Calculated properties

We ran DFT (r2SCAN) on F₉Sr₄ (I4/mmm, No. 139) (remark: has imaginary modes) and found that its minimum phonon frequency (negative if imaginary) is -174 1/cm.

When GaHfNi (P6̄2m, No. 189) is calculated with DFT (r2SCAN) (remark: has imaginary modes), the minimum phonon frequency (negative if imaginary) is -52 1/cm and the ω_max is 275 1/cm.

When Br₃CsCu₂ (Cmcm, No. 63) is calculated with r2SCAN+rVV10 (remark: has imaginary modes), the minimum phonon frequency (negative if imaginary) is -45 1/cm, the ω_max is 194 1/cm and the highest LO phonon frequency at Γ is 194 1/cm.

We ran r2SCAN+U on AuCrO₈S₂ (C2/m, No. 12) (remark: has imaginary modes) and found that its minimum phonon frequency (negative if imaginary) is -93 1/cm, its ω_max is 1242 1/cm and its highest LO phonon frequency at Γ is 1230 1/cm.